Relaxed structures from a DFT study of N at the Σ17 (530)[001] symmetric tilt grain boundary in bcc W

They can include metastable forms and reference structures, such as a clean host or a free molecule. Learned potentials proposed many of the starting structures, and made any amorphous part.

A bicrystal and its third vector (NW144), relaxed in r2SCAN:
145
Lattice="9.507 0 0.0027 4.7535 9.2391 -0.0045 0.0076 -0.0168 26.7089" pbc="T T T"
W 2.258 0.266 0.546
W 5.426 0.267 0.546
W 8.592 0.266 0.544
W 3.812 2.501 0.732
W 6.979 2.499 0.74
W 10.147 2.497 0.744
W 4.994 4.757 1.619
W 8.164 4.755 1.617
W 11.331 4.752 1.623
W 6.635 6.927 1.965
W 9.805 6.926 1.966
W 12.97 6.926 1.968
W 5.217 9.087 2.652
W 8.387 9.088 2.655
W 11.556 9.087 2.655
W 2.024 2.05 3.1
W 5.193 2.052 3.103
W 8.362 2.05 3.1
W 3.53 4.19 3.698
W 6.7 4.191 3.696
W 9.869 4.192 3.699
W 5.126 6.393 4.222
W 8.292 6.393 4.22
W 11.463 6.395 4.224
W 6.735 8.558 4.775
W 9.905 8.559 4.777
W 13.074 8.559 4.779
W 3.568 1.498 5.305
W 6.737 1.497 5.305
W 9.904 1.497 5.309
W 1.971 3.66 5.864
W 5.14 3.662 5.864
W 8.307 3.658 5.867
W 3.557 5.837 6.374
W 6.718 5.839 6.375
W 9.892 5.842 6.376
W 5.152 8.005 6.946
W 8.32 8.012 6.953
W 11.491 8.013 6.953
W 1.981 0.952 7.474
W 5.15 0.953 7.476
W 8.316 0.952 7.483
W 3.546 3.111 8.041
W 6.72 3.108 8.041
W 9.885 3.114 8.045
W 8.293 5.295 8.549
W 11.484 5.303 8.549
W 5.139 5.283 8.563
W 6.755 7.447 9.106
W 13.088 7.443 9.101
W 9.917 7.474 9.099
W 0.432 0.371 9.617
W 3.588 0.42 9.638
W 6.762 0.407 9.65
W 1.915 2.542 10.262
W 5.11 2.548 10.251
W 8.317 2.524 10.303
W 9.834 4.891 10.609
W 3.488 4.757 10.686
W 6.658 4.753 10.693
W 5.248 6.903 11.368
W 8.394 6.934 11.381
W 11.586 6.908 11.382
W 13.228 9.042 11.7
W 6.901 9.111 11.723
W 10.047 9.064 11.732
N 9.72 3.164 11.751
W 3.391 2.104 12.558
W 6.395 2.067 12.703
W 4.876 4.34 12.797
W 8.066 4.278 12.786
W 11.194 4.275 12.765
W 9.328 1.839 13.234
W 5.724 8.825 13.922
W 8.844 8.944 13.922
W 12.038 8.907 13.894
W 4.108 6.682 14.088
W 10.487 6.694 14.096
W 7.344 6.66 14.169
W 2.915 4.427 14.968
W 6.086 4.452 14.987
W 9.244 4.476 15.006
W 4.456 2.275 15.334
W 1.295 2.288 15.404
W 7.6 2.295 15.381
W 2.718 0.109 16.033
W 5.892 0.118 16.001
W 9.061 0.117 16
W 5.904 7.145 16.486
W 9.082 7.157 16.481
W 12.25 7.153 16.466
W 4.384 5.011 17.062
W 7.555 5.013 17.077
W 10.732 5.016 17.073
W 2.803 2.81 17.608
W 5.961 2.812 17.605
W 9.136 2.812 17.605
W 4.365 0.648 18.147
W 7.528 0.647 18.144
W 1.188 0.645 18.154
W 4.359 7.711 18.675
W 7.531 7.709 18.681
W 10.701 7.712 18.674
W 5.956 5.544 19.236
W 9.128 5.543 19.242
W 12.297 5.544 19.238
W 4.375 3.365 19.758
W 7.54 3.366 19.761
W 10.713 3.366 19.764
W 2.779 1.192 20.33
W 5.949 1.193 20.329
W 9.115 1.195 20.327
W 5.945 8.254 20.85
W 9.117 8.254 20.851
W 12.284 8.255 20.85
W 4.376 6.09 21.408
W 7.545 6.09 21.408
W 10.714 6.091 21.408
W 2.791 3.911 21.936
W 5.96 3.912 21.936
W 9.129 3.91 21.939
W 1.179 1.747 22.488
W 4.348 1.747 22.489
W 7.517 1.746 22.486
W 7.509 8.784 23.013
W 10.678 8.784 23.015
W 13.847 8.786 23.015
W 6.003 6.643 23.614
W 9.173 6.642 23.614
W 12.342 6.643 23.615
W 4.444 4.44 24.06
W 7.612 4.44 24.058
W 10.782 4.442 24.058
W 2.69 2.278 24.742
W 5.858 2.279 24.741
W 9.026 2.28 24.742
W 1.048 0.109 25.091
W 4.216 0.107 25.091
W 7.385 0.108 25.089
W 4.625 7.088 25.982
W 7.792 7.087 25.976
W 10.962 7.088 25.983
W 9.407 4.85 26.166
W 3.064 4.853 26.164
W 6.233 4.851 26.165
